First-principles data

monoclinic Hf3Si3N8 in C2, pressure: 5 GPa; DFT-PBEsol; cell volume per atom 11.2 Å3/atom
orthorhombic CsCuCl2 in Cmcm; hybrid DFT (HSE06); calculated electronic band gap 3.62 eV
monoclinic ordered W0.5Mo0.5O3 in Pm, +1% equibiaxial strain in (001); DFT (LDA) (remark: doubtful); effective mass of electrons 0.81 m0
cubic Lu3ZrS4 in Pm-3m; DFT-PBE; formation enthalpy -1.70 eV atom⁻¹
Li3PS4 in I-42m, +1.5% biaxial strain in the (110) plane; DFT-PBE (remark: doubtful); harmonic average of the effective mass of holes over crystal directions 1.607 m0
monoclinic NbWTi2O8 in P2/m, under biaxial strain of +2% in the (010) plane, other dimensions fixed; DFT-PBE; calculated electronic band gap 0.00 eV
rhombohedral ordered In1.5Al0.5O3 in R3; HSE06@PBE; calculated direct gap Eg,dir 3.167 eV
Pb4Se3Te in C2/m, +1.5% biaxial strain in the (100) plane; DFT-PBEsol; energy relative to the unstrained structure 2.719 meV/atom; ⟨σ∥⟩ (tension positive) 0.986 GPa
tetragonal tungsten trioxide in P4/nmm, -2% equibiaxial strain in (001); GW (G0W0@PBE); calculated direct gap Eg,dir 1.241 eV [measured: unstrained WO3 (P21/c): smallest direct gap = 3.5 eV (direct optical gap, photoelectrochemical)]
tetragonal ordered Na0.5Li0.5BO2 in I-4, uniaxial [110] strain of -2.4%; DFT-PBEsol; calculated electronic band gap 6.62 eV
wurtzite AlN in P63mc, +1.2% shear strain between [0001] and [1-100]; DFT-PBE; average nearest-neighbor distance 1.900 Å; d_min(N–first shell) 1.899 Å; longest N–neighbour distance in the first coordination sphere 1.914 Å
trigonal ordered W0.5Mo0.5S1.5Se0.5 in P3m1, +2% equibiaxial strain in (0001); PBE+D3(BJ); lattice parameter a 3.245 Å; unit-cell parameter c 12.20 Å; mass density 6.791 g cm⁻³; average nearest-neighbor distance 2.439 Å; d_min(S–first shell) 2.412 Å; longest S–neighbour distance in the first coordination sphere 2.428 Å
monoclinic ordered TaPtS2.5Se1.5 in Pm; DFT (LDA); calculated electronic band gap 0.00 eV
RuNiSi4 in R-3m, at 2.5 GPa; PW91; calculated electronic band gap 0.00 eV
Co2NiCu in R3m, +0.8% biaxial strain in the (10-10) plane; DFT-PBEsol; relative change in the (10-10) interplanar spacing -0.591 %
orthorhombic RuNiGeSi in Pmn21; revTPSS (remark: doubtful: it includes the strain energy of another functional's geometry); formation enthalpy -0.51 eV atom⁻¹